Simulation summary

According to r²SCAN, RaZrO₃ (space group Pm3̄m, No. 221) has an average net Bader charge per Ra atom of 1.61 e, an average net Bader charge per Zr atom of 2.64 e and an average net Bader charge per O atom of -1.41 e.
At the r²SCAN level, LaRuSn₂ (space group Cmcm, No. 63) shows an absorptive part of the interband relative permittivity at 3 eV of 12 and an absorptive part of the interband relative permittivity at 5 eV of 8.4.
According to r2SCAN+U, Ca₃LaMn₂Ir₂O₁₂ (space group P1, No. 1) has a N(EF) with SOC of 0.32 per eV per atom.
At the r²SCAN level, Ni2SiP (space group P21/c) shows a Ni 3d orbital occupancy per atom of 8.8, a centroid of the occupied Ni 3d PDOS (EF = 0) of -3.04 eV, a Si 3p orbital occupancy per atom of 2.9, a centroid of the occupied Si 3p PDOS (EF = 0) of -4.63 eV, a P 3p orbital occupancy per atom of 3.7 and a centroid of the occupied P 3p PDOS (EF = 0) of -5.20 eV.
At the r2SCAN+rVV10 level, Lu₂SnCl₂ (space group P3̄m1, No. 164) shows a minimum Lu–Cl interatomic distance of 2.78 Å and a minimum Lu–Sn interatomic distance of 2.93 Å.
According to r²SCAN, BiGaTeO6 (space group P312) has an electron effective mass in the ab plane of 0.50 m_0 and a conduction-band effective mass along c of 0.70 m_0.
At the r²SCAN level, VNiGa (space group I4mm) shows an average net Bader charge per V atom of 0.78 e, an average net Bader charge per Ni atom of -0.60 e and an average net Bader charge per Ga atom of -0.17 e.
At the r2SCAN+rVV10 shifted to the HSE06 gap level, CsGeNbS₅ (space group P1̄, No. 2) shows a n (λ = 589 nm, E at 53° to c) of 2.55, a refractive index at 589 nm for light polarized at 30° to b of 2.83 and a n (λ = 589 nm, E at 37° to c) of 3.24.
At the r²SCAN level, Ba₂Ir₂Ga₂B (space group C2/m, No. 12) shows an average net Bader charge per Ba atom of 1.29 e, an average net Bader charge per Ir atom of -1.38 e, an average net Bader charge per Ga atom of -0.05 e and an average net Bader charge per B atom of 0.26 e.
At the r²SCAN level, LaPd₈Cu₄ (space group I4/mmm, No. 139) shows a hyperbolic window width of 0.00 eV and an absorptive part ε2 of the interband dielectric function averaged from 800 to 2500 nm of 38.
At the r²SCAN level, ordered ZnGa₀.₂₅Al₁.₇₅ (space group P3̄m1, No. 164) shows a plasma frequency ωp of 9.81 eV, a root mean square (RMS) electron velocity on the Fermi surface of 13.1 ×10⁵ m/s, a ρ0 × λ of 7.16 ×10⁻¹⁶ Ω m², a lowest free-carrier plasma energy of 9.66 eV, a highest plasma frequency ωp in any direction of 10.12 eV and a resistivity–mean free path product along the best axis of 7.06 ×10⁻¹⁶ Ω m².
At the r²SCAN level, hcp yttrium shows an Y 4d orbital occupancy per atom of 2.0 and a centroid of the occupied Y 4d PDOS (EF = 0) of -0.98 eV.
According to r²SCAN, Pd2AuGa (space group Fmmm) has a real part of the dielectric function at 633 nm of -6.2 and an ε2 at 633 nm of 26.
According to r²SCAN, LiHoSe₂ (space group R3̄m, No. 166) has a Bader volume averaged over Li sites of 4.1 Å³, a Bader volume averaged over Ho sites of 15.7 Å³ and a Bader volume averaged over Se sites of 35.8 Å³.
At the r²SCAN level, Ti2ZnIn (space group P4/mmm) shows a real part of the dielectric function at 633 nm of 2.3 and an ε2 at 633 nm of 19.
According to r2SCAN+U, BeMoF5 (space group C2/c) has a V/N of 13.2 Å³ per atom.
According to r²SCAN, Sc12In3Sn (space group P4/mmm) has a C11 of 106 GPa, a C12 of 46.7 GPa, a C13 of 47.2 GPa, a C33 of 105 GPa, a C44 of 52.1 GPa and a C66 of 51.6 GPa.
According to r²SCAN, Sr₃MgPt₈ (space group R3m, No. 160) has a Pt 5d orbital occupancy per atom of 9.2 and a centroid of the occupied Pt 5d PDOS (EF = 0) of -3.19 eV.
According to r²SCAN, Sr₄Au₃Ge (space group Pmm2, No. 25) has a CIE L* of 70, an a* value of 6, a CIELAB b* of 6 and a C* (CIELAB color) of 9.
According to r²SCAN, CsHSi₂O₅ (space group Pnma, No. 62) has a magnitude of the H quadrupole coupling constant of 0.028 MHz, a highest nuclear quadrupole resonance frequency of hydrogen of 0.023 MHz, a Vzz(Si) of -3.22 ×10²¹ V/m² and a (Vxx − Vyy)/Vzz at the Si site of 0.18.
According to r²SCAN, Mg₃Rh₂IrIn₃ (space group P6̄2m, No. 189) has an absorptive part of the interband relative permittivity at 0.5 eV of 65, an absorptive part of the interband relative permittivity at 0.75 eV of 30, an absorptive part of the interband relative permittivity at 1 eV of 28, an absorptive part of the interband relative permittivity at 1.25 eV of 21, an absorptive part of the interband relative permittivity at 1.5 eV of 13 and an absorptive part of the interband relative permittivity at 2 eV of 13.
At the HSE level, CsRb₄KBi₂ (space group P6̄m2, No. 187) shows a calculated minimum direct energy gap of 0.38 eV and a calculated fundamental gap including spin–orbit effects of 0.00 eV.
At the r2SCAN+rVV10 level, CaN₂F₂ (space group C2/m, No. 12) shows an average net Bader charge per Ca atom of 1.68 e, an average net Bader charge per N atom of 0.00 e and an average net Bader charge per F atom of -0.84 e.
According to r²SCAN, Ti₈InBi₂ (space group C2/m, No. 12) has a C46 of 18.3 GPa.
At the r2SCAN+U level, Eu₂FeVO₆ (space group P2₁/c, No. 14) shows a magnetization M of 0.90 μB/atom.
At the r²SCAN level, Y₅PtZn₄ (space group P4/mmm, No. 123) shows an optical absorption per unit volume of a small spherical particle in water between 400 and 700 nm of 19 μm²/μm³ and an optical absorption per unit volume of a small spherical particle in water between 700 and 1350 nm of 7.2 μm²/μm³.
At the r²SCAN level, Na2SnF6 (space group P42/mnm) shows a Sn 5s orbital occupancy per atom of 0.5, an occupied Sn 5s band center relative to the valence band maximum of -4.94 eV, a Sn 5p orbital occupancy per atom of 0.7, an occupied Sn 5p band center relative to the valence band maximum of -2.67 eV, a F 2p orbital occupancy per atom of 5.7 and an occupied F 2p band center relative to the valence band maximum of -1.10 eV.
At the r2SCAN+U level, MnRh₂O₆ (space group P4₂/mnm, No. 136) shows a Fermi-level DOS projected onto Mn 3d orbitals (per eV per Mn atom) of 0.035, a Fermi-level DOS projected onto Rh 4d orbitals (per eV per Rh atom) of 0.36 and a Fermi-level DOS projected onto O 2p orbitals (per eV per O atom) of 0.14.
According to r²SCAN, IrSb (space group P63/mmc) has a hyperbolic window width of 0.00 eV and an absorptive part ε2 of the interband dielectric function averaged from 800 to 2500 nm of 17.
At the HSE level, K2(O2)F2 (space group P21/c) shows a calculated minimum direct energy gap of 3.85 eV.
At the r²SCAN level, CaAu2Zn2In (space group P-3m1) shows a g(EF) of 0.32 per eV per atom.
According to r2SCAN+rVV10, C₅H₃AgO₃ (space group P2₁/c, No. 14) has an electron m* at 3° relative to the a axis of 1.8 m_0, an electron effective mass along a direction 3° from the reciprocal axis c* of 4.4 m_0 and a me* along b of 10 m_0.